First-principles data

Compound  Symmetry  System  Functional  Remark  Result
KTlCl4  I41/a  (001) surface, 11.3 Å film  PBEsol+D3(BJ)  doubtful: it includes the strain energy of another functional's geometry  specific surface energy 0.3 J m⁻²
CaZnSbH  R-3m  (11-20) surface, 6.5 Å film  optB88-vdW  -  ionization energy 4.1 eV
YIrSi  Pnma  -  DFT (PBEsol)  -  atomic volume 18 A^3/atom
intermetallic Ca₂IrPdZn  Imm2  (100) face, 6.2-Å-thick slab  r2SCAN meta-GGA  -  WF 3.5 eV
calcium platinum aluminum germanide (CaPt₂AlGe)  P4/nmm  (100) face, 6.1-Å-thick slab  rMS-RPBEl  doubtful: it includes the strain energy of another functional's geometry  specific surface energy 1.1 J m⁻²
intermetallic ScAg₄  I4/m  (110) face, 9.2-Å-thick slab  HSE03  doubtful: it includes the strain energy of another functional's geometry  specific surface energy 1.2 J m⁻²
manganese iron tantalum oxide (Mn₂FeTaO₆)  R3  silver incorporated on the manganese sublattice (Ag_Mn) (site 1 of 2), 1-in-8 replacement  r2SCAN meta-GGA  -  substitutional energy 3.5 eV
CsGeO₆I  P312  neutral fluorine interstitial defect (Fᵢ), 27-atom host supercell, chemical potentials taken from the elemental phases  r2SCAN+D3(BJ)-ATM  -  formation enthalpy 0.3 eV
Mg2SnSiP4  I-4  -  DFT (PBEsol)  -  hole effective mass (harmonic mean over directions) 0.425 mₑ; Hill-averaged shear modulus G_H 28.86 GPa; E_Hill 75.79 GPa; elastic stiffness constant C11 99.75 GPa; elastic stiffness constant C12 51.15 GPa
Bi4Ta2O11  P-1  Ru substituting for Ta (site 2 of 2), 1 in 4  DFT (PBEsol)  -  total spin moment m_s of the cell 3 μB
intermetallic Sr₂AgAl  P2₁/m  (010) face, 11.6-Å-thick slab  r2SCAN meta-GGA  -  WF 2.7 eV
O3-lithium titanium disulfide  -  -  HSE06 hybrid DFT  -  DOS within ~0.4 eV of E_F 0.430 states/eV per atom